Q: What does HSE06 give for Sr2Cu4Ga3Sn (space group #115)?
A: The DOS within ~0.4 eV of E_F is 0.370 states/eV per atom.

Q: What does r2SCAN+D3(BJ) give for Se substituting for S in 1T-NbS2 (space group #164) (5.56% Se doping)?
A: The DOS within ~0.4 eV of E_F is 0.474 states/eV per atom.

Q: What does r2SCAN+SOC give for a neutral In-on-Sr antisite in SrAgIn2 (space group Cmcm) (32-atom cell)?
A: The DOS within ~0.4 eV of E_F is 0.370 states/eV per atom.

Q: What does GGA-PBEsol give for Na substituting for Zr in ZrTa3Nb4 (space group #123) (1 out of 4)?
A: The DOS within ~0.4 eV of E_F is 1.363 states/eV per atom.

Task: estimate the r²SCAN result for Ta6C5 (space group #12).
Answer: DOS within ~0.4 eV of E_F 0.304 states/eV per atom

Q: What does GGA-PBEsol give for Ti2CrMnO8 (space group Cm)?
A: The DOS within ~0.4 eV of E_F is 0.279 states/eV per atom, the near-E_F spin polarization is 92.48 %, the arithmetic mean of the Voigt and Reuss shear moduli is 66.44 GPa, the Young's modulus (Voigt–Reuss–Hill average) is 178.8 GPa, the highest Γ-point phonon frequency of the simulation cell is 812.0 cm^-1 and the maximum spin magnetic moment on a single atom is 2.393 μ_B.

Q: What does HSE06 give for Sn substituting for Sb (5-fold site) in Sr2Rh4BiSb3 (space group #21) (1 out of 9)?
A: The DOS within ~0.4 eV of E_F is 0.465 states/eV per atom.

Task: estimate the LDA result for NiAu4Cu2 (space group #139).
Answer: DOS within ~0.4 eV of E_F 0.482 states/eV per atom